trigonal Ga₂AsSb (P3m1, No. 156), ε_[112̄0] = -1.2%, uniaxial by PBEsol => E_strain 0.935 meV atom⁻¹, applied uniaxial stress (σ > 0 for tension) -1.063 GPa
trigonal ZrKCsF₆ (P312, No. 149), (101̄0) plane strained biaxially by -3% by LDA => E_strain 2.426 meV atom⁻¹, mean in-plane normal stress in the tension-positive convention -0.623 GPa
cubic FeSc₃O (Pm3̄m, No. 221), (111) plane strained biaxially by -0.5% by PET-OMat-S (machine-learned potential) => E_strain 0.571 meV atom⁻¹, mean in-plane normal stress in the tension-positive convention -1.077 GPa
rhombohedral Ni₂PdCo (R3m, No. 160), (0001) plane strained biaxially by -1.2% by EAM (force field) => E_strain 3.446 meV atom⁻¹, mean in-plane normal stress in the tension-positive convention -3.967 GPa
monoclinic Co₂SbAsS₂ (P2₁, No. 4), uniaxial strain ∥ [001]: +3%, transverse dimensions constant by PET-OMat-S+D3(BJ) (machine-learned potential) => E_strain 11.54 meV atom⁻¹, applied uniaxial stress (σ > 0 for tension) 7.949 GPa
In2Al3As3P2 (R3m), +0.5% biaxial strain in the (0001) plane by r2SCAN => E_strain 0.594 meV atom⁻¹, mean in-plane normal stress in the tension-positive convention 0.788 GPa
orthorhombic Zr₃SiSe (Cmcm, No. 63), (001) plane strained biaxially by +2.4% by MACE-MPA-0 (machine-learned potential) => E_strain 9.185 meV atom⁻¹, mean in-plane normal stress in the tension-positive convention 2.769 GPa
trigonal PtSnZr₂Se₈ (P3m1, No. 156), (0001) in-plane biaxial strain of +3%, no out-of-plane cell relaxation by r²SCAN+D3(BJ) => E_strain 20.70 meV atom⁻¹, mean in-plane normal stress in the tension-positive convention 4.210 GPa